{"formula": "nevskite (BiSe)", "sg": "P-3m1", "case": "Cl substituting for Se (site 1 of 3), 1 in 18", "xc": "PET-OMat-S+D3(BJ) (machine-learned potential)", "substitution energy E_sub [eV]": -0.42}